DFT results

Ge, Al_Ge–V_Ge, at the measured lattice, charge -3, atom: Ge with 3 Ge at 2.46 to 2.53 Å and 1 Al at 2.72 Å, 2.2 Å from the defect; HSE06 ΔSCF on r2SCAN geometries (remark: such values missed their lab check; one k-point can split like atoms by about 0.3 eV); core-level Ge 2p binding-energy shift (relative to the perfect crystal) -1.01 eV